Task: estimate the r²SCAN result for nickel impurity atoms dissolved in MoC (P-6m2) (element-rich limits at μ<sub>i</sub> = μ<sub>i</sub>(pure element) or where a vacancy formation energy reaches zero, other compounds neglected) (remark: this method missed its lab check).
Answer: Q (V_Mo mechanism, equilibrium, Mo-rich, from the most stable site) 8.23 eV, Q (V_C mechanism, equilibrium, Mo-rich, from the most stable site) 4.62 eV, Q (V_Mo mechanism, equilibrium, C-rich, from the most stable site) 7.80 eV and Q (V_C mechanism, equilibrium, C-rich, from the most stable site) 5.90 eV

Q: What does optB86b-vdW on r²SCAN geometries give for lithium impurity atoms dissolved in MoP (P-6m2) (element-rich limits at μ<sub>i</sub> = μ<sub>i</sub>(pure element) or where a vacancy formation energy reaches zero, other compounds neglected) (remark: the same calculation in r2SCAN missed its lab check; this route is in doubt)?
A: The Q (V_Mo mechanism, equilibrium, Mo-rich, from the most stable site) is 6.02 eV and the Q (V_Mo mechanism, equilibrium, P-rich, from the most stable site) is 4.64 eV.